Relaxed structures from a DFT study of Zr at the Σ13 (510)[001] symmetric tilt grain boundary in bcc Mo

They can include metastable forms and reference structures, such as a clean host or a free molecule. Learned potentials proposed many of the starting structures, and made any amorphous part.

A periodic cell (125 Mo and 1 Zr atoms), relaxed in r2SCAN with the first 18 atoms held:
126
Lattice="4.7262 8.0329 0 -4.7262 8.0329 0 0 0 26.3832" pbc="T T T"
Mo -3.151 6.823 0
Mo 0 6.823 0
Mo 3.151 6.823 0
Mo -3.151 9.971 0
Mo 0 9.97 0
Mo 3.151 9.97 0
Mo 0 3.778 1.269
Mo -1.575 11.81 1.269
Mo 1.575 11.81 1.269
Mo 0 0.577 1.606
Mo -1.575 8.61 1.606
Mo 1.575 8.61 1.606
Mo 0 0.577 24.777
Mo -1.575 8.61 24.777
Mo 1.575 8.61 24.777
Mo 0 3.778 25.114
Mo -1.575 11.81 25.114
Mo 1.575 11.81 25.114
Mo -1.577 5.632 2.186
Mo 1.574 5.631 2.186
Mo -0.001 13.664 2.186
Mo -3.152 10.494 2.968
Mo -0.001 10.495 2.971
Mo 3.149 10.495 2.971
Mo -3.152 7.41 3.446
Mo -0.001 7.41 3.444
Mo 3.149 7.411 3.444
Mo -0.003 4.351 4.162
Mo -1.577 12.384 4.162
Mo 1.574 12.384 4.16
Mo -0.002 1.226 4.726
Mo -1.577 9.259 4.726
Mo 1.573 9.26 4.73
Mo -1.578 6.185 5.316
Mo 1.573 6.186 5.318
Mo -0.003 14.218 5.317
Mo -1.579 3.091 5.979
Mo 1.572 3.089 5.97
Mo -0.004 11.123 5.979
Mo -3.154 8.038 6.579
Mo -0.004 8.037 6.579
Mo 3.148 8.037 6.579
Mo -0.005 4.957 7.189
Mo -1.579 12.99 7.189
Mo 1.571 12.989 7.188
Mo -0.006 1.854 7.823
Mo -1.581 9.887 7.822
Mo 1.57 9.89 7.843
Mo -1.58 6.812 8.429
Mo 1.571 6.817 8.439
Mo -0.004 14.844 8.429
Mo -1.58 3.695 9.013
Mo 1.57 3.697 8.985
Mo -0.007 11.728 9.012
Mo -3.156 8.657 9.719
Mo -0.002 8.662 9.709
Mo 3.142 8.663 9.71
Mo -3.158 5.57 10.207
Mo -0.011 5.595 10.207
Mo 3.148 5.596 10.206
Mo -0.03 2.438 10.896
Mo -1.564 10.472 10.892
Mo 1.565 10.438 10.978
Mo -1.552 7.442 11.547
Mo -0.027 15.473 11.547
Mo 1.573 7.47 11.585
Mo -1.591 4.247 11.931
Mo 1.563 4.272 11.893
Mo -0.015 12.278 11.931
Mo -3.149 6.121 13.192
Mo 0.004 6.091 13.192
Mo 3.15 6.091 13.193
Mo 0.021 9.247 13.193
Mo 3.129 9.245 13.192
Zr -3.151 9.387 13.192
Mo -1.559 4.247 14.454
Mo 1.59 4.272 14.492
Mo 0.016 12.281 14.455
Mo -1.543 7.442 14.837
Mo 1.584 7.469 14.799
Mo -0.018 15.474 14.838
Mo 1.587 10.438 15.405
Mo -0.01 2.438 15.491
Mo -1.543 10.473 15.488
Mo -3.141 5.57 16.177
Mo 0.005 5.595 16.178
Mo 3.163 5.595 16.178
Mo -3.143 8.656 16.665
Mo 0.011 8.661 16.674
Mo 3.154 8.661 16.674
Mo -1.567 3.695 17.373
Mo 1.583 3.697 17.4
Mo 0.007 11.727 17.372
Mo 1.582 6.819 17.946
Mo -1.569 6.814 17.956
Mo 0.007 14.846 17.956
Mo 1.581 9.891 18.54
Mo 0.006 1.854 18.561
Mo -1.57 9.887 18.561
Mo 0.005 4.957 19.194
Mo -1.569 12.99 19.194
Mo 1.581 12.99 19.195
Mo -3.145 8.038 19.805
Mo 0.005 8.037 19.805
Mo 3.157 8.037 19.805
Mo -1.569 3.09 20.405
Mo 1.581 3.089 20.415
Mo 0.005 11.123 20.405
Mo -1.57 6.184 21.068
Mo 1.581 6.185 21.066
Mo 0.005 14.217 21.067
Mo 0.004 1.224 21.657
Mo -1.571 9.257 21.657
Mo 1.58 9.259 21.653
Mo 0.003 4.351 22.221
Mo -1.571 12.384 22.221
Mo 1.579 12.384 22.224
Mo -3.148 7.411 22.938
Mo 0.003 7.411 22.939
Mo 3.154 7.412 22.94
Mo -3.148 10.495 23.415
Mo 0.003 10.495 23.412
Mo 3.153 10.496 23.412
Mo -1.575 5.632 24.199
Mo 1.577 5.631 24.198
Mo 0.001 13.664 24.198

A periodic cell (125 Mo and 1 Zr atoms), relaxed in r2SCAN with the first 18 atoms held:
126
Lattice="4.7262 8.0329 0 -4.7262 8.0329 0 0 0 26.3832" pbc="T T T"
Mo -3.151 6.823 0
Mo 0 6.823 0
Mo 3.151 6.823 0
Mo -3.151 9.971 0
Mo 0 9.97 0
Mo 3.151 9.97 0
Mo 0 3.778 1.269
Mo -1.575 11.81 1.269
Mo 1.575 11.81 1.269
Mo 0 0.577 1.606
Mo -1.575 8.61 1.606
Mo 1.575 8.61 1.606
Mo 0 0.577 24.777
Mo -1.575 8.61 24.777
Mo 1.575 8.61 24.777
Mo 0 3.778 25.114
Mo -1.575 11.81 25.114
Mo 1.575 11.81 25.114
Mo -1.576 5.632 2.19
Mo 1.575 5.631 2.191
Mo -0.001 13.665 2.185
Mo -3.151 10.496 2.973
Mo 0 10.496 2.974
Mo 3.151 10.496 2.974
Mo -3.151 7.413 3.45
Mo 3.15 7.413 3.45
Mo 0 7.412 3.452
Mo 0 4.353 4.165
Mo -1.577 12.385 4.168
Mo 1.577 12.385 4.168
Mo 0 1.232 4.736
Mo -1.576 9.263 4.734
Mo 1.575 9.263 4.734
Mo -1.575 6.19 5.329
Mo 1.574 6.19 5.329
Mo -0.001 14.224 5.319
Mo -1.576 3.093 5.98
Mo 1.574 3.094 5.979
Mo -0.001 11.128 5.982
Mo -3.151 8.041 6.583
Mo -0.001 8.046 6.589
Mo 3.149 8.041 6.583
Mo -0.001 4.96 7.194
Mo -1.579 12.99 7.194
Mo 1.578 12.99 7.194
Mo -1.577 9.897 7.848
Mo 1.573 9.898 7.848
Mo -0.002 1.867 7.863
Mo -1.577 6.834 8.447
Mo 1.574 6.835 8.447
Mo -0.001 14.853 8.433
Mo -1.587 3.715 9.007
Mo 1.583 3.715 9.007
Mo -0.002 11.734 9.004
Mo -3.134 8.648 9.712
Mo 3.132 8.648 9.711
Mo -0.002 8.67 9.73
Mo -3.159 5.59 10.199
Mo -0.002 5.591 10.22
Mo 3.155 5.59 10.199
Mo -1.57 10.451 10.98
Mo 1.562 10.451 10.98
Zr -0.004 2.414 11.147
Mo -1.574 7.484 11.597
Mo 1.577 7.486 11.598
Mo 0.001 15.464 11.584
Mo -1.683 4.353 11.945
Mo 1.671 4.355 11.943
Mo -0.006 12.284 11.903
Mo -3.157 6.079 13.199
Mo 0.002 6.105 13.195
Mo 3.161 6.077 13.199
Mo 0 9.26 13.18
Mo -3.099 9.172 13.326
Mo 3.099 9.169 13.328
Mo -1.541 4.233 14.466
Mo 1.558 4.233 14.466
Mo 0.009 12.261 14.45
Mo -1.567 7.442 14.811
Mo 1.58 7.441 14.812
Mo 0.005 15.454 14.832
Mo 0.007 2.362 15.393
Mo -1.569 10.426 15.406
Mo 1.583 10.425 15.406
Mo -3.146 5.551 16.172
Mo 0.005 5.555 16.179
Mo 3.156 5.55 16.172
Mo -3.146 8.637 16.668
Mo 0.004 8.642 16.661
Mo 3.154 8.637 16.668
Mo -1.569 3.673 17.368
Mo 1.579 3.673 17.368
Mo 0.005 11.703 17.37
Mo -1.572 6.794 17.943
Mo 1.579 6.794 17.943
Mo 0.004 14.825 17.946
Mo 0.004 1.837 18.53
Mo -1.573 9.871 18.535
Mo 1.58 9.871 18.535
Mo 0.003 4.934 19.189
Mo -1.572 12.968 19.188
Mo 1.579 12.968 19.188
Mo -3.147 8.019 19.798
Mo 0.003 8.021 19.796
Mo 3.154 8.02 19.798
Mo -1.572 3.075 20.399
Mo 1.58 3.075 20.399
Mo 0.003 11.107 20.401
Mo -1.572 6.172 21.06
Mo 1.579 6.172 21.061
Mo 0.004 14.204 21.061
Mo 0.003 1.214 21.647
Mo -1.572 9.247 21.649
Mo 1.579 9.247 21.649
Mo 0.002 4.34 22.218
Mo -1.573 12.373 22.217
Mo 1.578 12.373 22.216
Mo -3.148 7.405 22.934
Mo 0.002 7.405 22.934
Mo 3.153 7.405 22.935
Mo -3.149 10.488 23.409
Mo 0.002 10.488 23.41
Mo 3.153 10.489 23.409
Mo -1.575 5.628 24.195
Mo 1.577 5.628 24.195
Mo 0.001 13.661 24.194

A periodic cell (125 Mo and 1 Zr atoms), relaxed in r2SCAN with the first 18 atoms held:
126
Lattice="4.7262 8.0329 0 -4.7262 8.0329 0 0 0 26.3832" pbc="T T T"
Mo -3.151 6.823 0
Mo 0 6.823 0
Mo 3.151 6.823 0
Mo -3.151 9.971 0
Mo 0 9.97 0
Mo 3.151 9.97 0
Mo 0 3.778 1.269
Mo -1.575 11.81 1.269
Mo 1.575 11.81 1.269
Mo 0 0.577 1.606
Mo -1.575 8.61 1.606
Mo 1.575 8.61 1.606
Mo 0 0.577 24.777
Mo -1.575 8.61 24.777
Mo 1.575 8.61 24.777
Mo 0 3.778 25.114
Mo -1.575 11.81 25.114
Mo 1.575 11.81 25.114
Mo -1.577 5.63 2.184
Mo 1.575 5.63 2.185
Mo 0 13.663 2.184
Mo -3.152 10.491 2.969
Mo -0.001 10.492 2.972
Mo 3.151 10.492 2.972
Mo -3.151 7.407 3.447
Mo 0 7.407 3.444
Mo 3.15 7.407 3.444
Mo -0.001 4.344 4.161
Mo -1.577 12.377 4.16
Mo 1.574 12.378 4.164
Mo -0.002 1.221 4.733
Mo -1.576 9.255 4.734
Mo 1.574 9.253 4.724
Mo -1.577 6.178 5.318
Mo 1.574 6.181 5.316
Mo -0.002 14.211 5.317
Mo -1.578 3.085 5.981
Mo 1.572 3.088 5.976
Mo -0.004 11.117 5.981
Mo -3.154 8.03 6.584
Mo -0.002 8.027 6.57
Mo 3.148 8.027 6.571
Mo -0.002 4.942 7.183
Mo -1.579 12.976 7.183
Mo 1.573 12.982 7.194
Mo 1.571 9.883 7.823
Mo -0.002 1.848 7.853
Mo -1.582 9.881 7.853
Mo -1.583 6.804 8.435
Mo 1.572 6.798 8.433
Mo 0 14.837 8.434
Mo -1.575 3.704 9.012
Mo 1.571 3.679 9.013
Mo -0.009 11.738 9.011
Mo -3.155 8.648 9.726
Mo -0.037 8.676 9.662
Mo 3.179 8.676 9.66
Mo -0.026 5.548 10.195
Mo 3.166 5.548 10.194
Mo -3.156 5.566 10.217
Mo 1.567 10.47 10.928
Mo -0.005 2.385 10.994
Mo -1.587 10.418 10.993
Mo -1.586 7.436 11.582
Zr 1.575 7.54 11.618
Mo 0.008 15.47 11.582
Mo -1.582 4.215 11.938
Mo 1.565 4.259 11.912
Mo -0.018 12.251 11.936
Mo -3.149 6.09 13.191
Mo -0.03 6.056 13.224
Mo 3.185 6.057 13.224
Mo -3.15 9.242 13.17
Mo -0.045 9.305 13.37
Mo 3.195 9.303 13.372
Mo 1.588 4.248 14.457
Mo -1.573 4.279 14.486
Mo 0.027 12.311 14.483
Mo 1.583 7.437 14.84
Mo -1.572 7.457 14.814
Mo 0.013 15.489 14.815
Mo 0.007 2.409 15.4
Mo -1.563 10.443 15.402
Mo 1.586 10.442 15.421
Mo -3.143 5.582 16.191
Mo 0.011 5.568 16.195
Mo 3.156 5.568 16.195
Mo -3.144 8.657 16.661
Mo 0.006 8.653 16.673
Mo 3.158 8.653 16.673
Mo -1.569 3.688 17.385
Mo 1.582 3.685 17.377
Mo 0.007 11.72 17.384
Mo -1.569 6.81 17.951
Mo 1.581 6.808 17.955
Mo 0.004 14.843 17.951
Mo 0.005 1.85 18.537
Mo -1.57 9.883 18.538
Mo 1.58 9.883 18.543
Mo 0.005 4.947 19.198
Mo -1.571 12.979 19.198
Mo 1.58 12.98 19.2
Mo -3.146 8.033 19.8
Mo 0.005 8.031 19.804
Mo 3.156 8.031 19.804
Mo -1.57 3.083 20.407
Mo 1.581 3.084 20.407
Mo 0.005 11.117 20.407
Mo -1.571 6.18 21.066
Mo 1.58 6.18 21.067
Mo 0.005 14.213 21.066
Mo 0.004 1.222 21.651
Mo -1.572 9.255 21.652
Mo 1.58 9.255 21.653
Mo 0.004 4.346 22.221
Mo -1.572 12.379 22.221
Mo 1.579 12.379 22.222
Mo -3.148 7.409 22.938
Mo 0.003 7.409 22.937
Mo 3.153 7.409 22.938
Mo -3.148 10.492 23.412
Mo 0.002 10.491 23.412
Mo 3.154 10.492 23.413
Mo -1.574 5.63 24.199
Mo 1.577 5.629 24.198
Mo 0.001 13.663 24.198

A periodic cell (125 Mo and 1 Zr atoms), relaxed in r2SCAN with the first 18 atoms held:
126
Lattice="4.7262 8.0329 0 -4.7262 8.0329 0 0 0 26.3832" pbc="T T T"
Mo -3.151 6.823 0
Mo 0 6.823 0
Mo 3.151 6.823 0
Mo -3.151 9.971 0
Mo 0 9.97 0
Mo 3.151 9.97 0
Mo 0 3.778 1.269
Mo -1.575 11.81 1.269
Mo 1.575 11.81 1.269
Mo 0 0.577 1.606
Mo -1.575 8.61 1.606
Mo 1.575 8.61 1.606
Mo 0 0.577 24.777
Mo -1.575 8.61 24.777
Mo 1.575 8.61 24.777
Mo 0 3.778 25.114
Mo -1.575 11.81 25.114
Mo 1.575 11.81 25.114
Mo -1.575 5.63 2.189
Mo 1.575 5.63 2.192
Mo -0.001 13.663 2.189
Mo -3.151 10.492 2.971
Mo -0.002 10.492 2.977
Mo 3.151 10.493 2.977
Mo -3.151 7.41 3.445
Mo -0.001 7.409 3.45
Mo 3.15 7.409 3.45
Mo 0 4.348 4.17
Mo -1.577 12.38 4.17
Mo 1.574 12.382 4.164
Mo -0.001 1.223 4.731
Mo -1.577 9.255 4.731
Mo 1.574 9.258 4.739
Mo -1.577 6.179 5.32
Mo 1.573 6.184 5.329
Mo -0.002 14.212 5.319
Mo -1.577 3.083 5.991
Mo 1.573 3.086 5.979
Mo -0.004 11.116 5.992
Mo -3.153 8.026 6.582
Mo 0.001 8.034 6.588
Mo 3.144 8.035 6.588
Mo -0.005 4.962 7.198
Mo -1.576 12.995 7.198
Mo 1.573 12.972 7.196
Mo -0.028 1.874 7.831
Mo -1.556 9.907 7.831
Mo 1.571 9.883 7.861
Mo -1.556 6.781 8.428
Mo -0.026 14.814 8.428
Mo 1.572 6.813 8.451
Mo -1.582 3.681 9.025
Mo 1.571 3.705 9.016
Mo -0.003 11.714 9.025
Mo 0.006 8.654 9.745
Mo 3.136 8.655 9.745
Zr -3.155 8.667 9.773
Mo -3.157 5.551 10.216
Mo -0.004 5.566 10.22
Mo 3.142 5.567 10.219
Mo -0.047 2.432 11.049
Mo 1.567 10.43 11.002
Mo -1.545 10.465 11.048
Mo -1.537 7.422 11.627
Mo 1.575 7.453 11.592
Mo -0.038 15.454 11.627
Mo -1.598 4.251 11.94
Mo 1.563 4.265 11.933
Mo -0.005 12.282 11.939
Mo -3.149 6.099 13.212
Mo 0.004 6.096 13.204
Mo 3.151 6.097 13.204
Mo 0.003 9.243 13.217
Mo 3.146 9.243 13.218
Mo -3.152 9.252 13.203
Mo 1.589 4.239 14.469
Mo -1.562 4.251 14.472
Mo 0.016 12.284 14.472
Mo -1.568 7.452 14.822
Mo 1.583 7.454 14.812
Mo 0.008 15.484 14.821
Mo 0.01 2.4 15.396
Mo -1.563 10.433 15.397
Mo 1.586 10.432 15.398
Mo -3.143 5.569 16.183
Mo 0.008 5.569 16.177
Mo 3.159 5.569 16.177
Mo -3.145 8.652 16.658
Mo 0.006 8.653 16.66
Mo 3.157 8.653 16.66
Mo -1.569 3.683 17.373
Mo 1.582 3.683 17.372
Mo 0.007 11.716 17.373
Mo -1.569 6.808 17.944
Mo 1.581 6.807 17.941
Mo 0.005 14.841 17.944
Mo 0.005 1.849 18.53
Mo -1.57 9.882 18.531
Mo 1.581 9.882 18.531
Mo 0.005 4.946 19.189
Mo -1.571 12.979 19.189
Mo 1.58 12.979 19.191
Mo -3.146 8.03 19.796
Mo 0.005 8.03 19.796
Mo 3.155 8.03 19.796
Mo -1.57 3.082 20.401
Mo 1.581 3.082 20.401
Mo 0.005 11.115 20.401
Mo -1.57 6.179 21.06
Mo 1.58 6.179 21.06
Mo 0.005 14.212 21.06
Mo 0.004 1.221 21.647
Mo -1.572 9.254 21.647
Mo 1.579 9.254 21.647
Mo 0.004 4.345 22.217
Mo -1.572 12.378 22.217
Mo 1.579 12.379 22.218
Mo -3.148 7.409 22.934
Mo 0.003 7.409 22.933
Mo 3.153 7.409 22.933
Mo -3.148 10.492 23.41
Mo 0.002 10.492 23.409
Mo 3.153 10.492 23.41
Mo -1.574 5.63 24.195
Mo 1.576 5.63 24.194
Mo 0.001 13.663 24.194

A periodic cell (125 Mo and 1 Zr atoms), relaxed in r2SCAN with the first 18 atoms held:
126
Lattice="4.7262 8.0329 0 -4.7262 8.0329 0 0 0 26.3832" pbc="T T T"
Mo -3.151 6.823 0
Mo 0 6.823 0
Mo 3.151 6.823 0
Mo -3.151 9.971 0
Mo 0 9.97 0
Mo 3.151 9.97 0
Mo 0 3.778 1.269
Mo -1.575 11.81 1.269
Mo 1.575 11.81 1.269
Mo 0 0.577 1.606
Mo -1.575 8.61 1.606
Mo 1.575 8.61 1.606
Mo 0 0.577 24.777
Mo -1.575 8.61 24.777
Mo 1.575 8.61 24.777
Mo 0 3.778 25.114
Mo -1.575 11.81 25.114
Mo 1.575 11.81 25.114
Mo -1.576 5.626 2.192
Mo 1.575 5.627 2.188
Mo -0.001 13.659 2.193
Mo -3.151 10.486 2.976
Mo 0 10.483 2.971
Mo 3.15 10.483 2.971
Mo -3.151 7.399 3.443
Mo 0 7.398 3.451
Mo 3.15 7.398 3.451
Mo 0 4.333 4.167
Mo -1.578 12.366 4.167
Mo 1.574 12.366 4.166
Mo 0 1.206 4.731
Mo -1.578 9.239 4.731
Mo 1.574 9.239 4.736
Mo -1.576 6.162 5.33
Mo 1.573 6.16 5.32
Mo -0.004 14.195 5.329
Mo -1.578 3.063 5.979
Mo 1.572 3.069 5.993
Mo -0.004 11.096 5.979
Mo -3.154 8.012 6.58
Mo -0.001 8.006 6.59
Mo 3.146 8.006 6.59
Mo 0 4.923 7.197
Mo -1.581 12.956 7.197
Mo 1.572 12.96 7.197
Mo -0.003 1.819 7.831
Mo -1.579 9.852 7.832
Mo 1.571 9.861 7.847
Mo 1.571 6.767 8.44
Mo -1.575 6.775 8.452
Mo -0.008 14.808 8.452
Mo -1.583 3.663 9
Mo -0.002 11.696 8.999
Mo 1.571 3.66 9.057
Mo -3.155 8.611 9.71
Mo 0.001 8.627 9.719
Mo 3.141 8.627 9.719
Mo -3.156 5.54 10.21
Mo -0.013 5.543 10.222
Mo 3.153 5.544 10.221
Mo -0.06 2.312 10.908
Mo -1.529 10.346 10.909
Mo 1.568 10.391 10.98
Mo -1.587 7.431 11.583
Mo 1.575 7.409 11.569
Mo 0.011 15.465 11.584
Mo -1.609 4.222 11.905
Mo 0.013 12.258 11.902
Zr 1.563 4.028 12.129
Mo -3.149 6.073 13.195
Mo -0.017 6.144 13.21
Mo 3.171 6.144 13.209
Mo -0.003 9.286 13.204
Mo 3.154 9.286 13.205
Mo -3.15 9.177 13.296
Mo -1.521 4.276 14.444
Mo -0.03 12.308 14.443
Mo 1.586 4.397 14.625
Mo -1.571 7.465 14.808
Mo 1.583 7.527 14.8
Mo 0.009 15.496 14.809
Mo 0.021 2.418 15.375
Mo -1.577 10.452 15.375
Mo 1.585 10.491 15.391
Mo -3.144 5.595 16.173
Mo -0.011 5.629 16.206
Mo 3.176 5.629 16.207
Mo -3.145 8.689 16.663
Mo 0.004 8.694 16.651
Mo 3.159 8.694 16.652
Mo -1.567 3.714 17.364
Mo 1.581 3.719 17.401
Mo 0.005 11.746 17.364
Mo -1.574 6.842 17.948
Mo 0.009 14.874 17.948
Mo 1.581 6.854 17.952
Mo 0.005 1.878 18.527
Mo -1.571 9.912 18.527
Mo 1.58 9.912 18.529
Mo 0.003 4.973 19.197
Mo -1.569 13.006 19.197
Mo 1.58 13.003 19.189
Mo -3.146 8.054 19.8
Mo 0.004 8.058 19.799
Mo 3.156 8.058 19.799
Mo -1.57 3.106 20.4
Mo 1.581 3.103 20.407
Mo 0.005 11.139 20.4
Mo -1.572 6.199 21.063
Mo 1.58 6.202 21.061
Mo 0.006 14.232 21.064
Mo 0.003 1.238 21.647
Mo -1.57 9.272 21.646
Mo 1.579 9.272 21.648
Mo 0.003 4.361 22.219
Mo -1.572 12.394 22.22
Mo 1.579 12.393 22.216
Mo -3.148 7.419 22.932
Mo 0.002 7.419 22.936
Mo 3.154 7.419 22.935
Mo -3.148 10.501 23.41
Mo 0.002 10.501 23.41
Mo 3.153 10.501 23.41
Mo -1.575 5.634 24.196
Mo 1.577 5.634 24.195
Mo 0.002 13.667 24.196

A periodic cell (126 Mo and 1 Zr atoms), relaxed in r2SCAN with the first 18 atoms held:
127
Lattice="4.7262 8.0329 0 -4.7262 8.0329 0 0 0 26.3832" pbc="T T T"
Mo -3.151 6.823 0
Mo 0 6.823 0
Mo 3.151 6.823 0
Mo -3.151 9.971 0
Mo 0 9.97 0
Mo 3.151 9.97 0
Mo 0 3.778 1.269
Mo -1.575 11.81 1.269
Mo 1.575 11.81 1.269
Mo 0 0.577 1.606
Mo -1.575 8.61 1.606
Mo 1.575 8.61 1.606
Mo 0 0.577 24.777
Mo -1.575 8.61 24.777
Mo 1.575 8.61 24.777
Mo 0 3.778 25.114
Mo -1.575 11.81 25.114
Mo 1.575 11.81 25.114
Mo -1.582 5.637 2.162
Mo 1.569 5.638 2.159
Mo -0.007 13.671 2.161
Mo -3.158 10.504 2.949
Mo -0.007 10.506 2.953
Mo 3.142 10.506 2.956
Mo -3.162 7.422 3.421
Mo -0.008 7.422 3.418
Mo 3.141 7.424 3.419
Mo -0.015 4.372 4.133
Mo -1.589 12.408 4.133
Mo 1.561 12.405 4.13
Mo -0.018 1.248 4.696
Mo -1.592 9.278 4.686
Mo 1.56 9.283 4.702
Mo -1.591 6.212 5.279
Mo 1.557 6.214 5.278
Mo -0.017 14.246 5.277
Mo -1.598 3.125 5.945
Mo 1.552 3.123 5.919
Mo -0.018 11.156 5.929
Mo -3.178 8.074 6.53
Mo -0.019 8.071 6.535
Mo 3.124 8.076 6.537
Mo -0.031 4.997 7.145
Mo -1.603 13.039 7.138
Mo 1.552 13.032 7.138
Mo -1.608 9.923 7.722
Mo -0.038 1.891 7.772
Mo 1.546 9.933 7.796
Mo -1.597 6.86 8.366
Mo 1.539 6.869 8.382
Mo -0.035 14.906 8.366
Mo 1.522 3.757 8.895
Mo -0.02 11.788 8.914
Mo -1.607 3.736 8.971
Mo -3.223 8.684 9.64
Mo -0.033 8.69 9.637
Mo 3.088 8.711 9.682
Mo -3.116 5.687 10.119
Mo 3.098 5.68 10.138
Mo -0.037 5.645 10.173
Mo -1.673 10.497 10.614
Mo -0.087 2.487 10.829
Mo 1.476 10.465 10.942
Mo -1.556 7.5 11.546
Mo -0.068 15.546 11.52
Mo 1.551 7.477 11.578
Mo 0.094 12.558 11.683
Mo 1.501 4.33 11.808
Mo -1.641 4.271 11.9
Mo -1.216 11.021 12.988
Mo 0.007 6.037 13.204
Mo -3.104 6.12 13.202
Mo 3.171 6.065 13.196
Mo 3.075 9.287 13.15
Zr -3.299 9.321 13.253
Mo 0.184 9.032 13.616
Mo -1.491 4.176 14.444
Mo 0.169 12.349 14.549
Mo 1.606 4.253 14.556
Mo -1.53 7.378 14.91
Mo 1.63 7.366 14.892
Mo -0.014 15.44 14.876
Mo 1.627 10.407 15.508
Mo 0.008 2.404 15.569
Mo -1.533 10.413 15.661
Mo -3.093 5.546 16.224
Mo 0.033 5.543 16.223
Mo 3.202 5.545 16.216
Mo -3.132 8.618 16.725
Mo 3.177 8.609 16.736
Mo 0.043 8.61 16.755
Mo -1.539 3.654 17.414
Mo 0.039 11.695 17.442
Mo 1.61 3.662 17.467
Mo -1.546 6.773 18.012
Mo 1.604 6.776 18.013
Mo 0.028 14.813 18.013
Mo 0.029 1.816 18.62
Mo -1.547 9.845 18.637
Mo 1.606 9.853 18.602
Mo 0.024 4.923 19.235
Mo -1.547 12.962 19.236
Mo 1.604 12.96 19.242
Mo -3.13 8.008 19.846
Mo 3.173 8.008 19.849
Mo 0.026 8.004 19.854
Mo -1.551 3.067 20.442
Mo 0.026 11.098 20.446
Mo 1.597 3.063 20.458
Mo -1.555 6.16 21.105
Mo 1.595 6.161 21.109
Mo 0.021 14.194 21.108
Mo 0.015 1.202 21.688
Mo -1.559 9.234 21.692
Mo 1.592 9.238 21.684
Mo 0.015 4.334 22.248
Mo -1.559 12.368 22.249
Mo 1.591 12.366 22.253
Mo -3.141 7.397 22.963
Mo 0.011 7.396 22.968
Mo 3.161 7.398 22.966
Mo -3.141 10.481 23.432
Mo 0.01 10.482 23.43
Mo 3.161 10.482 23.429
Mo -1.57 5.627 24.221
Mo 1.581 5.627 24.224
Mo 0.004 13.661 24.223

A periodic cell (125 Mo and 1 Zr atoms), relaxed in r2SCAN with the first 18 atoms held:
126
Lattice="4.7262 8.0329 0 -4.7262 8.0329 0 0 0 26.3832" pbc="T T T"
Mo -3.151 6.823 0
Mo 0 6.823 0
Mo 3.151 6.823 0
Mo -3.151 9.971 0
Mo 0 9.97 0
Mo 3.151 9.97 0
Mo 0 3.778 1.269
Mo -1.575 11.81 1.269
Mo 1.575 11.81 1.269
Mo 0 0.577 1.606
Mo -1.575 8.61 1.606
Mo 1.575 8.61 1.606
Mo 0 0.577 24.777
Mo -1.575 8.61 24.777
Mo 1.575 8.61 24.777
Mo 0 3.778 25.114
Mo -1.575 11.81 25.114
Mo 1.575 11.81 25.114
Mo -1.576 5.631 2.189
Mo 1.576 5.63 2.19
Mo 0 13.663 2.19
Mo -3.152 10.492 2.974
Mo -0.001 10.492 2.974
Mo 3.151 10.493 2.974
Mo 0 7.409 3.449
Mo -3.151 7.41 3.45
Mo 3.151 7.409 3.45
Mo -0.001 4.346 4.165
Mo -1.576 12.38 4.165
Mo 1.574 12.38 4.165
Mo -0.001 1.224 4.734
Mo -1.576 9.257 4.735
Mo 1.575 9.257 4.735
Mo -1.577 6.181 5.324
Mo 1.574 6.181 5.324
Mo -0.002 14.215 5.325
Mo -1.578 3.084 5.985
Mo 1.573 3.085 5.985
Mo -0.003 11.118 5.983
Mo -3.153 8.034 6.591
Mo -0.002 8.032 6.583
Mo 3.148 8.034 6.591
Mo -0.002 4.951 7.19
Mo -1.579 12.981 7.192
Mo 1.574 12.981 7.192
Mo -0.004 1.857 7.848
Mo -1.578 9.883 7.852
Mo 1.571 9.884 7.851
Mo -1.578 6.806 8.436
Mo 1.571 6.807 8.436
Mo -0.003 14.843 8.445
Mo -1.578 3.687 9.014
Mo 1.57 3.688 9.013
Mo -0.004 11.723 9.011
Mo -0.003 8.65 9.713
Mo -3.155 8.658 9.733
Mo 3.148 8.658 9.733
Mo -3.16 5.573 10.205
Mo -0.005 5.559 10.197
Mo 3.15 5.573 10.204
Mo -0.007 2.399 10.997
Mo -1.576 10.447 10.975
Mo 1.563 10.448 10.973
Mo -1.616 7.484 11.533
Mo 1.616 7.486 11.533
Mo 0 15.49 11.583
Mo -1.626 4.221 11.922
Mo 1.606 4.221 11.919
Mo -0.011 12.288 11.92
Mo -3.164 6.102 13.192
Zr 0.001 6.12 13.192
Mo 3.167 6.102 13.192
Mo -3.151 9.259 13.191
Mo -0.001 9.307 13.189
Mo 3.148 9.259 13.191
Mo -1.605 4.222 14.466
Mo 1.627 4.222 14.463
Mo 0.012 12.287 14.464
Mo 0.007 15.49 14.801
Mo -1.61 7.485 14.852
Mo 1.622 7.485 14.851
Mo 0.009 2.399 15.385
Mo -1.56 10.447 15.408
Mo 1.579 10.447 15.409
Mo -3.149 5.572 16.18
Mo 0.007 5.558 16.188
Mo 3.162 5.572 16.179
Mo 0.005 8.649 16.671
Mo -3.146 8.657 16.65
Mo 3.157 8.656 16.651
Mo -1.569 3.687 17.371
Mo 1.58 3.687 17.371
Mo 0.006 11.723 17.373
Mo -1.569 6.808 17.948
Mo 1.579 6.808 17.948
Mo 0.005 14.845 17.939
Mo 0.004 1.857 18.535
Mo -1.57 9.884 18.532
Mo 1.579 9.885 18.532
Mo 0.004 4.951 19.193
Mo -1.572 12.981 19.191
Mo 1.581 12.981 19.191
Mo -3.147 8.034 19.793
Mo 0.004 8.032 19.8
Mo 3.155 8.034 19.793
Mo -1.571 3.084 20.4
Mo 1.58 3.084 20.399
Mo 0.004 11.117 20.401
Mo -1.572 6.181 21.06
Mo 1.58 6.18 21.06
Mo 0.004 14.215 21.059
Mo 0.004 1.222 21.649
Mo -1.572 9.256 21.648
Mo 1.58 9.256 21.648
Mo 0.003 4.347 22.218
Mo -1.572 12.38 22.218
Mo 1.578 12.38 22.218
Mo -3.148 7.411 22.934
Mo 0.002 7.41 22.935
Mo 3.153 7.411 22.934
Mo -3.149 10.493 23.409
Mo 0.002 10.493 23.409
Mo 3.154 10.493 23.409
Mo -1.574 5.63 24.194
Mo 1.577 5.63 24.194
Mo 0.002 13.663 24.194
